{"compound": "HfZrO4", "space_group": "Pc", "system": "Ga on Hf's site, polar orthorhombic phase, Hf and Zr in alternate (001) planes, charge -1", "method": "r2SCAN", "Bader partial charge q on one zirconium atom lying 4.1 Å from the defect center [e]": 2.67, "Bader partial charge q on one oxygen atom lying 4.8 Å from the defect center [e]": -1.34}
{"compound": "(1̄11)-oriented monoclinic ZrO₂ after surface hydroxylation (4.5 × 10¹⁴ OH/cm² in bridging sites)", "system": "Zr atom (in C6H17N2OZr; bonded to 2 N and O, and to 2 O of the surface) of the adsorbed product of the step O-Zr(NEtMe)3* + H2O → O-Zr(NEtMe)2(OH)* + HNEtMe (earlier: Zr(NEtMe)4 binds at O-H and loses NEtMe as HNEtMe), θ = 0.75 nm⁻²", "method": "r2SCAN on r2SCAN+rVV10 geometries", "remark": "the product may have lower forms", "ground-state Bader charge of Zr [e]": 2.48, "Bader charge on Zr in the core-hole state, including the charge of the hole [e]": 2.45, "adsorbate's uptake of Bader electrons in response to core ionisation (overstates the charge transfer)": 0.42}
{"compound": "alpha-quartz SiO₂", "system": "Hᵢ–Zr_Si, charge -1, atom: Zr with 1 H at 1.92 Å and 4 O at 1.96 to 2.00 Å, part of the defect", "method": "r2SCAN", "ground-state Bader charge of Zr [e]": 2.55}
{"compound": "Al₃Sc", "space_group": "Pm3̄m", "system": "Zr substituting for Sc at the (111) antiphase boundary, one half-crystal displaced by 1/2[11̄0] relative to the other", "method": "r2SCAN", "Bader charge of Zr at the site nearest the fault plane [e]": 0.80, "nearest-neighbour distance of Zr at the site closest to the fault plane [Å]": 2.803, "zirconium Bader net charge away from the fault (bulk-like site) [e]": 0.85, "shortest bond length of Zr in the bulk-like region away from the fault [Å]": 2.899, "relaxation volume far from the fault [Å^3]": -0.3}